{"compound": "V3Au5", "space_group": "Amm2", "method": "r2SCAN", "volume [Å³ per atom]": 16.5}
{"compound": "Ti3Co6NiPt2", "space_group": "C2/m", "method": "PBEsol", "volume [Å³ per atom]": 12.0}
{"compound": "Mg3NiO4", "space_group": "Pm-3m", "system": "-1.5% uniaxial strain along [110]", "method": "MACE-MPA-0+D3(BJ) (machine-learned potential)", "volume [Å³ per atom]": 9.2}
{"compound": "Mg3Hg3S4Se2", "space_group": "P4mm", "method": "r2SCAN", "volume [Å³ per atom]": 20.5}